First-principles data

Crystal & Symmetry & Functional & Remark & Formation energy per atom [eV atom⁻¹] \\
\hline
monoclinic C$_4$H$_8$N$_2$Te$_4$ & C2/m & r2SCAN+D3(BJ) & - & 0.15 \\
cubic NpAl$_2$ & Fd-3m & MACE-MPA-0 (machine-learned potential) & - & -0.15 \\
W2RuPt & P4/mmm & SCAN & - & -0.25 \\
monoclinic SnSi$_6$C$_3$Ge$_4$ & Cm & PBEsol & - & 0.16 \\
AgCdF3 & Pm-3m & SCAN & - & -1.72 \\
tetragonal Mn$_6$C$_2$O & P4$_2$/mnm & PBEsol & - & -0.22 \\
TaMoReSe6 & Cm & LDA & doubtful: it includes the strain energy of another functional's geometry & -0.68 \\
tetragonal LuMn$_2$Si$_2$ & I4/mmm & vdW-DF2 & doubtful: it includes the strain energy of another functional's geometry & -0.40 \\
tetragonal chromium disulfide (CrS$_2$) & I-42d & LDA & doubtful: it includes the strain energy of another functional's geometry & -0.37 \\
Cu5Hg & Cmmm & MACE-MPA-0 (machine-learned potential) & - & 0.10 \\
orthorhombic ordered In$_{0.75}$Al$_{0.25}$Sn & Cmmm & PBEsol & - & 0.03 \\
trigonal Zr$_2$RhCu$_3$Al$_2$ & P3m1 & PET-OMat-S (machine-learned potential) & - & -0.50 \\
Zr4C3P & R-3m & r2SCAN+SOC & - & -1.17 \\
NpAu2Ge2 & I4/mmm & r²SCAN & not the ground state & -0.39 \\
rhombohedral ordered Hg$_{0.75}$Zn$_{0.25}$S$_{0.25}$Te$_{0.75}$ & R3m & LDA & doubtful: it includes the strain energy of another functional's geometry & -0.23 \\
hexagonal BaHgIn & P6$_3$/mmc & SG4 & - & -0.49 \\